## Hg3ZnTe4 in I-42m
SevenNet-0 (machine-learned potential) results
lowest optical phonon frequency at Γ (imaginary shown as negative): 20.60 cm-1

## Ti2N2O in Cmc21
PBEsol results
lowest optical phonon frequency at Γ (imaginary shown as negative): 106.0 cm-1

## SrCa8Pd6 in R-3
PET-OMat-S (machine-learned potential) results
lowest optical phonon frequency at Γ (imaginary shown as negative): 46.98 cm-1

## Y6RuRh5 in Cmmm
PET-OMat-S (machine-learned potential) results
lowest optical phonon frequency at Γ (imaginary shown as negative): 81.84 cm-1

## BaMoO4 in P21/m
PET-MAD-S 1.6 (machine-learned potential) results
lowest optical phonon frequency at Γ (imaginary shown as negative): 49.03 cm-1

## HfNb5C4 in C2/m
PBEsol results
lowest optical phonon frequency at Γ (imaginary shown as negative): 137.2 cm-1

## TaMo10 in C2/m
PET-MAD-S 1.6 (machine-learned potential) results
lowest optical phonon frequency at Γ (imaginary shown as negative): 120.9 cm-1